Simulation summary

Compound; Symmetry; Case; Method; Remark; Result
trigonal Al₃Cu₂; P3̄m1; +2.4% shear strain between [11-20] and [0001]; PET-OMat-S (machine-learned potential); without LO-TO splitting; top optical phonon 346 cm-1
SrYAgSe3; Cmcm; on the lattice of SrLaAgSe3; DFT-HSE06; -; computed band gap 2.30 eV
tetragonal Ge₂LaPdZn; I4̄m2; +2% biaxial strain in the (110) plane, other dimensions held; PET-MAD-S 1.6 (machine-learned potential); -; "energy relative to the unstrained cell 8.632 meV/atom; mean in-plane stress, positive in tension 3.479 GPa"
monoclinic Cl₅F₃Ni₂; Cm; -; GW (G0W0@r2SCAN); not the ground state; computed band gap 1.73 eV
YMgAl; Imma; -; HISS; -; volume 22.8 Å³/atom
Cu2ZnSiSSe3; Cm; -0.8% biaxial strain in the (001) plane; PBE0; -; volume 20.5 Å³/atom
ScZrNi2; Amm2; -; SevenNet-l3i5 (machine-learned potential); -; bulk modulus 115 GPa
SnGeSiO6; P312; -; DFT-PBEsol; -; energy of formation -2.08 eV/atom
orthorhombic AgAu₂La₄Zn₅; Fmm2; -; MACE-MPA-0 (machine-learned potential); -; energy of formation -0.52 eV/atom
tetragonal AgBe₂GaSe₄; I4̄2m; -; DFT-r2SCAN; -; volume 20.8 Å³/atom
rhombohedral ordered GaP₀.₆Sb₀.₄; R3m; +2% biaxial strain in the (11-20) plane; HISS; -; "computed smallest direct gap 0.391 eV; energy relative to the unstrained cell 10.29 meV/atom; mean in-plane stress, positive in tension 3.450 GPa"
CdIn4Sb4Se; R3m; -; SevenNet-l3i5 (machine-learned potential); -; bulk modulus 39 GPa
rhombohedral LaO₆Ra₂Sb; R3̄; on the lattice of Ra2LaBiO6; DFT-PBEsol; -; "lowest optical phonon at the zone centre (negative if imaginary) 27.87 cm⁻¹; mean electronic relative permittivity 4.481; long-wavelength refractive index (mean over directions) 2.117; birefringence (extraordinary less ordinary index) -0.005"
monoclinic HfO2; P21/c; +4.5% shear strain between [100] and [010]; PET-OMat-S (machine-learned potential); -; "energy relative to the unstrained cell 9.544 meV/atom; shear stress 5.805 GPa"
ZrSi2C3; Imm2; -3% uniaxial strain along [010]; DFT-PBEsol; without LO-TO splitting; top optical phonon 786 cm-1
rhombohedral BaNi₂Si; R3̄m; -; r2SCAN+rVV10; -; "density of states within about 0.2 eV of the Fermi level 0.680 states/eV per atom; mean Fermi velocity 4.319 10⁵ m/s"